α-cristobalite SiO2(101) with 4.9 single silanols per nm², band of the bend of CH bonded to two C and Hf (the highest in wavenumber of 5 such; 2 modes per cell) at the reacting site after the step O-H* + Hf(MeCp)2Me(OMe) → O-Hf(MeCp)2(OMe)* + CH4, 1.6 nm² cell / r2SCAN+rVV10 (remark: the product may have lower forms) / share of the assigned vibration in the band: 78 %